BiNaSSe (No. 160) was studied in evGW@r²SCAN, where its computed E<sub>g</sub> equals 2.22 eV.